Calculated properties

r2SCAN-D4//ωB97X-D3(BJ) gives the gas-phase dissociative ionization e⁻ + EtPO3H2 → CH3CH2P(O)OH⁺ + OH + 2 e⁻ (parent molecule: ethylphosphonic acid) (remark: not checked against measurements) a thermochemical threshold at 0 K of 12.28 eV.
HSE06 on r2SCAN geometries gives an O atom (bonded to 1 In and 3 Zn; 3.04 Å from the defect) at an O vacancy (charge 0; the missing O was bonded to 1 In, 2 Ga and 1 Zn; nearest metals In at 1.2 Å, Ga at 1.7 Å, Ga at 2.3 Å, Zn at 2.6 Å and In at 3.6 Å) in amorphous InGaZnO4 (cooled at 270 K/ps) (remark: such values missed their lab check; a learned potential made the glass) a ¹⁷O NMR quadrupolar coupling parameter C_Q of -2.17 MHz.
DFT (PBEsol) predicts that Al2 Y1 in #227 (remark: not checked against measurements) has an A_FS (sum of spin-up and spin-down) of 18.1 Å⁻², a ⟨v_F⟩ of 4.38 ×10⁵ m/s and a N(E_F) of 0.711 states/(eV atom).
PBEsol on HSE06 geometries gives Zn on Si's site in alpha-quartz SiO2 in P3221 (charge -1, spin 1/2, about C2 symmetry) a spin population summed over all O atoms of 0.83 electrons, a spin population summed over all Si atoms of 0.01 electrons and a spin population summed over all Zn atoms of 0.16 electrons.
harmonic transition-state theory on RPBE//rev-vdW-DF2 predicts that breakdown of Si(CH3)3 already adsorbed on tungsten (110) into Si(CH3)2* and CH3* has a log10(k_1/s⁻¹), forward step, T = 200 °C of 8.0, a log10(k_1/s⁻¹), forward step, T = 300 °C of 8.9, a log10(k_1/s⁻¹), forward step, T = 400 °C of 9.5 and a 300 °C reverse rate constant per site at unit coverages, log10(k/s⁻¹) of 4.1.
transition-state theory on HSE06-D3(BJ)//r2SCAN+rVV10 predicts that the reaction O-H* + Ru(PhEt)(Et-chd) → O-Ru(PhEt)(Et-chd·H)* (Ru(PhEt)(Et-chd) = (1-ethyl-1,4-cyclohexadiene)(ethylbenzene)ruthenium) on a-Al2O3 with an OH site density of 7.2 sites/nm² (cell footprint 1.11 nm², gas pressure set to 10 Pa) (remark: r2SCAN+rVV10 missed its lab check on sticking probabilities; a lower path may exist; crowded by its periodic images; one patch of a glass that a learned potential made; the product can fall back, so it assumes a further step that takes 1 s; the slab has a lower form) has a log10(net TOF / s⁻¹) at 150 °C, without competing reactions of -15.4, a log10(net TOF / s⁻¹) at 250 °C, without competing reactions of -15.2, a log10(net TOF / s⁻¹) at 350 °C, without competing reactions of -15.4 and a log10(net TOF / s⁻¹) at 450 °C, without competing reactions of -15.5.
transition-state theory with Eckart tunneling on r2SCAN-D4//ωB97X-D3(BJ) predicts that the gas-phase protolysis NiCp2 + HI → NiCpI + CpH (remark: the same calculation in ωB97M-V missed its lab check on rates) has a log10 of the high-pressure-limit rate constant (cm³ molecule⁻¹ s⁻¹) at 100 °C of -20.5, a log10 of the high-pressure-limit rate constant (cm³ molecule⁻¹ s⁻¹) at 200 °C of -18.9, a log10 of the high-pressure-limit rate constant (cm³ molecule⁻¹ s⁻¹) at 300 °C of -17.7 and a log10 of the high-pressure-limit rate constant (cm³ molecule⁻¹ s⁻¹) at 400 °C of -16.9.
transition-state theory on optB88-vdW//r2SCAN+rVV10 gives H2 adsorbed on TiN(111), with a full layer of O in the places of the next N, and H on one O in three, carrying the product of O-H* + RuCp2 → O-Ru(C5H5)* + CpH (cell footprint 0.93 nm², gas pressure set to 10 Pa) (remark: not checked against measurements) a log10 θ_mol,eq (fractional, non-reactive) at 250 °C of -7.6.
hybrid DFT (HSE06) gives Ti_Hf in ordered Hf0.5Zr0.5O2 in #7 (ordered alloy, lowest-energy configuration for each charge state) (remark: the supercell may bias an open shell's anisotropy; not checked against measurements) a lowest eigenvalue of the elastic dipole tensor in charge state -2, with the Fermi level at the VBM (positive for lattice expansion) of 0.0 eV, a P_2 (principal elastic dipole components ordered P_1 ≤ P_2 ≤ P_3, positive = expansive), q = -2, E_F = E_VBM of 7.2 eV and a largest principal value of the elastic dipole tensor in charge state -2 with the Fermi level at the VBM (positive for lattice expansion) of 9.1 eV.
DFT (PBEsol) predicts that the band of the bend of SiH bonded to three Si (24 modes per cell) on Si(110), with one H on each top Si atom (1.3 nm² cell) (remark: not checked against measurements) has an I_IR per cell (E ⊥ surface) of 11 km/mol.
DFT (r2SCAN) predicts that InP in F-43m (under a constant hydrostatic pressure of 4 GPa, in shear on (111) along [11-2], other stresses relaxed, stress and strain counted from the hydrostatic state) has a ΔH_strain at 21% shear strain of 66.4 meV/atom, a ΔH_strain at 24.5% shear strain of 85.9 meV/atom, a ΔH_strain at 28% shear strain of 106.6 meV/atom, a ΔH_strain at 31.5% shear strain of 128.1 meV/atom, a ΔH_strain at 35% shear strain of 149.7 meV/atom and a ΔH_strain at 38.5% shear strain of 171.1 meV/atom.
DFT (r2SCAN) predicts that wurtzite AlN doped with Ca on 18.8% of cation sites and charge-compensated by vacancies on 6.25% of the N sites (0 GPa, Al39Ca9N45 quasirandom supercell, single configuration, one polar domain) (remark: not checked against measurements) has a piezoelectric constant e33 of 1.21 C/m², a piezoelectric constant e31 of -0.54 C/m², a piezoelectric constant e15 of -0.30 C/m² and an effective piezoelectric stress coefficient e31,f of a clamped film of -1.04 C/m².
LDA on r2SCAN+rVV10 geometries gives a substrate-free HfO2 film 6 cation layers thick, cut parallel to the (-111) plane of the monoclinic P21/c crystal (bare, doped with 2 N for O and 1 O vacancy per 44 Å² cell, dopants in the second cation layer) (remark: the same calculation in r2SCAN+rVV10 missed its lab check) a segregation energy relative to the middle of the film (negative if favorable) of -0.159 eV per N.
B2GP-PLYP-D3(BJ)//ωB97X-D3(BJ) predicts that the gas-phase DEA pathway from BH(OH)2 to the fragment anion OH⁻ and its neutral counterpart BH(OH) (remark: not checked against measurements) has a thermochemical threshold at 0 K of 4.57 eV.
DFT (LDA) gives Nd-doped anatase TiO2 with 2 Nd substituting for Ti and 1 oxygen vacancy per 16 formula units (minimum-energy configuration among those examined, symmetry P1, at zero applied stress, ideal anatase axes ordered a ≤ b) (remark: not checked against measurements; includes local shifts around the defects) a mean Ti polar displacement along the a axis of 0.021 Å, an average polar displacement of Ti along b of 0.003 Å and a polar displacement parallel to c averaged over titanium sites of 0.040 Å.
r2SCAN with semicore states predicts that an O atom (bonded to 3 In at 2.14 to 2.18 Å) in amorphous indium zinc oxide with an atomic In:Zn ratio of 2:1 (defect-free, melt-quenched sample 2) (remark: such values missed their lab check; a learned potential made the glass) has a ¹⁷O NMR quadrupolar coupling parameter C_Q of 3.15 MHz.
DFT (r2SCAN) predicts that an In atom (bonded to 6 O at 2.03 to 2.33 Å) in amorphous 4:2:3 indium-gallium-zinc oxide (defect-free, melt-quenched sample 4) (remark: such values missed their lab check, which had only other elements; a learned potential made the glass) has a ¹¹⁵In C_Q of 272 MHz and an EFG asymmetry parameter η of 0.62.
ωB97X-D3(BJ) gives TS(MoO2Br2 + SiH4 → MoO2(SiH3)Br + HBr, gas-phase silylation) (on the singlet potential energy surface) a bond-forming H···Br distance of 1.55 Å and a Mayer bond index for the forming H-Br bond of 0.61.
r2SCAN+rVV10 predicts that a 3-layer WS2 slab with the stacking sequence AbA-CaC-AbA (stacking listed bottom to top, anions in uppercase, symmetric dual-gate doping, electronic temperature 300 K, fixed atomic positions) (remark: not checked against measurements; rough if the carriers fill a light pocket) has a height of the Fermi level above the top of the valence band at 3×10¹³ holes per square centimeter of -94 meV, a height of the Fermi level above the top of the valence band at 1×10¹³ holes per square centimeter of -21 meV, a height of the Fermi level above the top of the valence band at 0.3×10¹³ holes per square centimeter of 22 meV, a height of the Fermi level above the bottom of the conduction band at 0.3×10¹³ electrons per square centimeter of -68 meV, a height of the Fermi level above the bottom of the conduction band at 1×10¹³ electrons per square centimeter of -52 meV and a height of the Fermi level above the bottom of the conduction band at 3×10¹³ electrons per square centimeter of -3 meV.
PBE0-D3(BJ)//ωB97X-D3(BJ) predicts that the electron-attachment-induced cleavage of vapor-phase AlH2(NCO) into neutral AlH(NCO) and the atomic hydrogen anion (remark: not checked against measurements) has a thermochemical threshold at 0 K of 2.80 eV.
BEEF-vdW + harmonic transition-state theory on rescaled rev-vdW-DF2 geometries and vibrations gives O migration (outward) at IrSi(011) (Si termination) (axes b < a < c, 1.3 O atoms/nm², from its most stable site 2.15 to 4.3 Å deep to that up to 2.15 Å deep) (remark: not checked against measurements; a whole plane shifted sideways, so it may depend on the slab's size) a lg(k/s⁻¹) at 200 °C of 8.2, a lg(k/s⁻¹) at 300 °C of 9.0 and a lg(k/s⁻¹) at 400 °C of 9.6.
harmonic transition-state theory on RPBE//rev-vdW-DF2 gives NH_ads → H_ads + N_ads on the (211) surface of rhodium a log10(k_1/s⁻¹), forward step, T = 200 °C of 3.1, a log10(k_1/s⁻¹), forward step, T = 300 °C of 4.9, a log10(k_1/s⁻¹), forward step, T = 400 °C of 6.2 and a 300 °C reverse rate constant per site at unit coverages, log10(k/s⁻¹) of 2.8.
optB88-vdW//rev-vdW-DF2 predicts that Mo(C2H5)I3* → Mo(C2H4)I3* + H* on Mo(110) (remark: the same calculation in rev-vdW-DF2 missed its lab check) has an E_a from the adsorbed reactant of 0.80 eV.
binary-encounter-Bethe (BEB) theory on Hartree-Fock orbitals with an ωB97M-V threshold gives gaseous SnF3I (name: trifluoroiodotin) (remark: not checked against measurements) an electron-impact total ionization cross section (TICS) at 12 eV of 0.285 Å², an electron-impact total ionization cross section (TICS) at 15 eV of 1.26 Å², an electron-impact total ionization cross section (TICS) at 20 eV of 3.05 Å², an electron-impact total ionization cross section (TICS) at 30 eV of 6.18 Å², an electron-impact total ionization cross section (TICS) at 50 eV of 8.89 Å² and an electron-impact total ionization cross section (TICS) at 70 eV of 9.65 Å².